Simulation summary

Cu3PS4 (Pmn21), Sn substituting for Cu (site 1 of 2), 1 in 12 by r²SCAN → substitution energy 2.30 eV
tetragonal Ba3 Ir1 O7 (P4/mbm) by SevenNet-0 (machine-learned potential) → G$_{VRH}$ 22.43 GPa, E$_{VRH}$ 60.62 GPa, second-order elastic constant C$_{11}$ 74.78 GPa, second-order elastic constant C$_{12}$ 62.05 GPa, second-order elastic constant C$_{13}$ 57.10 GPa, second-order elastic constant C$_{33}$ 120.3 GPa
VO2 (I4/m), (100) surface, 15.0 Å film by PBEsol → specific surface energy 0.53 J/m2
Sc2In2GaN5 (Immm), neutral N vacancy (next to 4 In and 2 Sc), 30-atom cell by HSE06 → calculated widest band gap in the vicinity of the Fermi level 1.547 eV, calculated energy of the lowest unoccupied state relative to the highest occupied state 0.000 eV